## substitutional Si on the S site in freestanding 1T-ZrS₂ monolayer
r²SCAN+rVV10 + SOC results
remark: depends on the cell's size; such values missed their lab check
charge-state transition level (+/0) referenced to the VBM: 1.32 eV
charge-state transition level (+/0) under the CBM: 0.17 eV
(+1/0) transition level referenced to vacuum: -5.44 eV

## CH₂ substituting for N in freestanding monolayer h-BN
DFT-HSE06 results
remark: the same atoms are lower as another defect; not checked against measurements
formation energy when neutral (from graphite, H2 gas and N2 gas): 4.94 eV

## single Ru adatom on Ta(110) with Mg in a quarter of its top layer
transition-state theory on RPBE results
remark: not checked against measurements; the adatom is metastable, as it's lower once it enters or rearranges the surface; the added element's arrangement is assumed; the prefactor is assumed, and may be tenfold off
per-path rate constant for adatom exchange with a surface atom at 25 °C: 0.00033 s⁻¹
per-path rate constant for adatom exchange with a surface atom at 100 °C: 0.77 s⁻¹
per-path rate constant for adatom exchange with a surface atom at 250 °C: 5800 s⁻¹
per-path rate constant for adatom exchange with a surface atom at 400 °C: 870000 s⁻¹

## Cu diffusion along the Σ9 (221)[1-10] symmetric tilt grain boundary in fcc Ir
DFT-PBEsol results
remark: the same calculation in r2SCAN missed its lab check
ΔE_sub of Cu relative to the most stable Cu state there: 0.00 eV
energy of the Cu_Ir–v_Ir pair above the most favourable Cu configuration there: 1.54 eV
relative energy of the Cu interstitial or interstitialcy, referenced to the most stable Cu state there: 1.20 eV

## δ-ZnCl2(100), reaction Zn* + 2 Cl* + H2O(g) → Zn vacancy + ZnCl(OH)(g) + HCl(g) at a top Zn atom (originally bonded to 4 Cl), 1.82 nm² cell
HSE06-D3(BJ)//r²SCAN+rVV10 results
remark: r2SCAN+rVV10 missed its lab check on which materials etch
overall reaction energy, normalised to the number of atoms removed: 3.65 eV

## amorphous ternary oxide containing gallium and zinc in a mole ratio of 1 to 2, O atom (of a hydroxyl; neighbours Ga at 1.88 Å (which has 4 O), Zn at 1.99 Å (4 O); H at 0.989 Å; 0.99 Å from the defect) at interstitial H (charge +1; as a hydroxyl; nearest metals Ga at 2.4 Å, Zn at 2.4 Å, Zn at 2.4 Å, Zn at 2.7 Å and Zn at 2.9 Å), broadened by 1 eV, energy scale aligned to the experimental peak of ZnO
r²SCAN with half a core hole results
remark: not checked against measurements; a learned potential made the glass; includes a lasting rearrangement of the glass
absolute height of the 1st of 3 peaks in the oxygen K-edge absorption spectrum: 0.62 Mb
O K-edge absorption cross section at the 2nd of 3 peaks: 1.48 Mb
oxygen K-edge X-ray absorption cross section at peak 3 of 3: 1.55 Mb

## zinc-blende GaAs, arsenic vacancy defect complexed with boron at the gallium position, charge +3, atom: As with 1 B at 2.05 Å and 3 Ga at 2.52 to 2.53 Å, 2.1 Å from the defect
DFT-r2SCAN results
ground-state q_Bader(As): -0.51 e
shift in the QTAIM atomic charge of As from its value in the defect-free crystal: 0.16 e

## amorphous ternary oxide containing gallium and zinc in a mole ratio of 1 to 5, Zn atom (bonded to 4 O; to 5 O without the defect; 2.23 Å from the defect) at an O vacancy (charge +2; the missing O was bonded to 4 Zn; nearest metals Zn at 2.0 Å, Zn at 2.2 Å, Zn at 2.6 Å, Zn at 2.9 Å and Zn at 3.3 Å)
DFT-r2SCAN results
remark: not checked against measurements; a learned potential made the glass; without the cell's charged background, about 0.2 eV higher per unit of positive charge; with the core hole its sign may differ
Zn 1s binding energy shift without final-state effects, relative to the Zn average in the defect-free film: -0.22 eV
initial-state Zn 1s core-level binding energy shift relative to the same atom in the defect-free structure: 0.33 eV

## AlSb:O (F-43m, [O] = 1.1×10²¹ cm⁻³, 6.25% of the Sb sublattice), periodic array of neutral dopants, undoped r2SCAN+rVV10 lattice, site symmetry 3m, no SOC
DFT-r2SCAN results
remark: not checked against measurements
electron–dopant scattering potential (rms matrix element × cell volume) for states 1.02 Å⁻¹ apart and 0.02 eV from the band edge: 110 eV Å³

## α-Ga₂O₃, phosphorus at the oxygen position
DFT-r2SCAN results
P dopant offset from the lattice site at q = +5: 1.81 angstrom

## O interstitial near the amorphous HfO₂/amorphous InGaZn₄O₇ interface, in amorphous InGaZn₄O₇, 5.1 Å from interface 2, coordinated by 2 Ga and 2 Zn in charge state 0 and by 2 Ga and 2 Zn in charge state -2
HISS results
remark: one site in one model; shallow levels aren't counted; the defect moves or rebonds away from this site
lowest-formation-energy charge state with the Fermi level at the valence band edge of amorphous InGaZn₄O₇: 0.00 e
equilibrium defect charge in the n-type limit, E_F = E_C of amorphous InGaZn₄O₇: -2 e

## gas-phase dissociative electron attachment e⁻ + MnCp(CO)2(PF3) → Mn(CO)2(PF3)⁻ + Cp
B2GP-PLYP-D3(BJ)//ωB97X-D3(BJ) results
remark: not checked against measurements; the double hybrid and the other functionals disagree; a ground state's spin is unsure
thermochemical threshold at 0 K: 5.37 eV

## Zn-Hf co-doped wurtzite Al₀.₇₅Sc₀.₂₅N with 4.17% Zn and 4.17% Hf on the cation sites, 0 GPa, one Al₃₂Sc₁₂Hf₂Zn₂N₄₈ quasirandom supercell, lowest of the unconstrained ferroelectric switching paths found, 48 formula units
HSE06 on r²SCAN+rVV10 geometries results
remark: not checked against measurements
transition-state energy for polarization switching, relative to the initial polar state: 64.9 meV per formula unit

## amorphous ternary oxide containing indium and gallium in a mole ratio of 2 to 1, O atom (bonded to 2 In and 1 Ga; 1.75 Å from the defect) at interstitial H (charge -1; as a hydroxyl; nearest metals In at 2.5 Å, In at 2.7 Å, In at 2.7 Å, In at 2.7 Å and In at 2.8 Å)
LAK on r²SCAN geometries results
remark: such values missed their lab check; a learned potential made the glass; metals trap two of the electrons, and in HSE06 such forms are almost never as stable as charge +1; includes a lasting rearrangement of the glass
¹⁷O C_Q: 4.05 MHz

## the reaction AlH(CH3)2* → Al(CH3)2* + H* on Al/Ni-terminated NiAl(110) precovered with 2.4 dmap per nm², 1.64 nm² cell, dmap: 1-dimethylamino-2-propoxide
r²SCAN+rVV10//rev-vdW-DF2 results
remark: the same calculation in rev-vdW-DF2 missed its lab check on clean surfaces' barriers; the layer has a lower arrangement that the search missed; only an estimate, as no saddle converged; it binds differently on the clean surface; the clean surface's cell may differ in width; the top lies below the separated reactants or products
transition-state destabilization relative to the clean surface, both energies referenced to the gas (positive = less stable): -0.08 eV

## α-quartz SiO₂ (P3₂21), lithium at an interstitial site complexed with carbon at the oxygen position, spin state with total moment 2 μB for defect charge +1 and 1 μB for defect charge 0, metastable form of the defect at charge 0
DFT-HSE06 results
remark: the pair isn't bound at some charges; such energies were too low in their lab check
vertical photoluminescence energy for electron capture at charge +1: 3.02 eV
vertical photoionization energy for electron emission from charge state 0: 5.71 eV
vertical optical emission energy, defect to valence band, charge 0 before capture: 2.12 eV
vertical photoionization energy for hole emission from charge state +1: 4.80 eV